Crystal; Space group; System; Theory; Remark; Result
monoclinic ordered ZrSe1.5Te0.5; C2/m; uniaxial strain ∥ [010]: +1%; r2SCAN+D3(BJ); -; "strain energy 0.746 meV atom⁻¹; axial stress under uniaxial loading (tensile positive) 0.953 GPa"
SiCl4; I-43m; on the lattice of SiBr4; HSE06+D3; -; "calculated lowest direct band-gap energy E_dir 7.548 eV; median energy of optical excitations 12.13 eV"
MoSn3S6Se2; C2/m; at 1 GPa; DFT (PBEsol); -; mean density of states in a window of roughly ±0.4 eV centred on EF 0.502 states/eV per atom
half-Heusler TiNiPb; -; -; DFT (PBEsol); -; V/N 18 A^3/atom
tetragonal zinc sulphide; P42/mnm; -; DFT (PBEsol); doubtful; "C11 73.37 GPa; C12 74.68 GPa"
tetragonal V2Ru; I4/mmm; -; HSE12s; -; V/N 13 A^3/atom
monoclinic ZnVPO6; Cm; -; hybrid DFT (HSE06); -; V/N 12 A^3/atom
tetragonal Sr2Pd3CuBi4; P-4m2; -; r2SCAN+rVV10; doubtful: it includes the strain energy of another functional's geometry; formation enthalpy -0.5 eV/atom
tetragonal Mg2CdZnTe4; I-42m; -; PBEsol+D3; -; average electron effective mass 0.13 m_e
BaVS3; Pm-3m; at 4 GPa; DFT (PBEsol); doubtful; maximum atom-resolved spin moment 0.280 μB
tetragonal MgZnSiAl2; I4mm; under uniaxial strain of +3% in the [110] direction, other dimensions fixed; DFT (r2SCAN); -; calculated band-gap energy 0.0 eV
Au3CuIn2; P3m1; -; hybrid DFT (HSE06); -; calculated band-gap energy 0.0 eV
tetragonal Li2LaSi2; P4/mmm; -; TASK; -; calculated band-gap energy 0.0 eV
monoclinic Nb2CoAl4; Cm; alternating spin-up and spin-down (001) planes; DFT (r2SCAN); -; magnetization M 0.0 μB/atom
rhombohedral Ba3Sc4O9; R-3; under biaxial strain of -1% in the (0001) plane; DFT (r2SCAN); doubtful: the cell's symmetry or starting geometry may have kept it from a lower structure; strain energy 3.504 meV atom⁻¹
Pt2Si3; P-3m1; -; SevenNet-0 (machine-learned potential); -; formation enthalpy -0.4 eV/atom
ZrTi5Sn2O; Cm; -; hybrid DFT (HSE06); -; calculated band-gap energy 0.0 eV
monoclinic Ti2W5; C2/m; uniaxial strain ∥ [010]: +0.8%; DFT (r2SCAN); -; "mean density of states in a window of roughly ±0.2 eV centred on EF 0.775 states/eV per atom; strain energy 0.863 meV atom⁻¹; axial stress under uniaxial loading (tensile positive) 2.428 GPa"
orthorhombic In7Pb5; Pmm2; -; DFT (PBEsol); -; K0 45 GPa
monoclinic Cr2Fe3Ni4; C2/m; -; DFT (r2SCAN); doubtful; magnetization M 0.6 μB/atom
pyrite-type platinum pernitride; -; -; HSE06+BSE; -; refractive index n at 589 nm with electron-hole interaction 4.603
rhombohedral carbonyl sulfide; R3m; 3 GPa; rVV10; -; average electron effective mass 1.29 m_e
rhombohedral Bi2Sb2STe5; R3m; uniaxial strain ∥ [11-20]: +1%; DFT (LDA); -; average electron effective mass 0.20 m_e
tetragonal MoInOF2; P4/mmm; -; DFT (PBEsol); -; formation enthalpy -1.5 eV/atom